According to DFT (PBEsol), argon atoms randomly occupying ruthenium lattice sites in Ru [No. 194] (6.2 per 100 lattice sites) has a shortest Ar–Ar distance of 2.57 angstrom, a shortest Ar–Ru distance of 2.43 angstrom and a shortest Ru–Ru distance of 2.36 angstrom.